Simulation summary

NaInTe2 [I-42d]
functional: DFT (r2SCAN)
volumetric mass density: 4.26 g/cm^3
formation energy with respect to competing phases: -15 meV atom⁻¹
cohesion energy: 2.76 eV per atom

Rh6Sn4B [P6_3/mmc], (0001) facet, sites: 2
functional: RPA, on RPBE's structures
RPA adsorption energy of CO: -1.84 eV

Sr2AuSb [Fm-3m]
functional: DFT (r2SCAN)
minimum directional electron effective mass: 0.19 m_0
electron effective mass in the heaviest direction: 0.19 m_0
electron density-of-states effective mass: 1.28 m_0
splitting between the lowest and next conduction bands at the conduction band minimum: 1.26 eV
closest approach in energy of the next band to the lowest conduction band in the vicinity of the CBM: 0.87 eV
energy separation between the CBM and the opposite-spin conduction band edge: 0.00 eV

double perovskite Ca2FeWO6
functional: r²SCANh
theoretical minimum direct band gap: 1.58 eV
theoretical electronic band gap E_g with SOC included: 1.40 eV
volumetric mass density: 5.93 g/cm^3
formation energy with respect to competing phases: 1 meV atom⁻¹

Ti5CuSb3 [P6_3/mcm], (10-10) facet
functional: DFT (r2SCAN)
E_ad of Cl using r²SCAN: -2.502 eV

orthorhombic strontium digermanide
functional: hybrid DFT (HSE06)
theoretical minimum direct band gap: 1.04 eV
theoretical electronic band gap E_g with SOC included: 0.77 eV

CaBi6O4(PO4)4 [P-1]
functional: r²SCAN+rVV10
net spin moment: 0.00 μB per atom

MgTa2N4 [Cmcm], temperature: 1600
functional: PET-MAD, by classical dynamics
mean α_L (300–1600 K) from uMLIP molecular dynamics: 10.9 ppm/°C

Li2CuCoO4 [Imma]
functional: DFT (r2SCAN)
mean atomic volume: 8.2 Å^3/atom

Zr2NiAl3 [R-3m], (11-20) surface
functional: r²SCAN+rVV10
E_surf: 2.17 J/m^2

1T-hafnium(IV) telluride, scheme: MBD-FI, parts: layers
functional: HSE06 without dispersion (on r²SCAN+D4's structures)
E_exf (HSE06, no dispersion): 1.0 meV/Å²

Ba3Ir2Zn7 [I4/mmm]
functional: r²SCAN+rVV10
theoretical band gap: 0.00 eV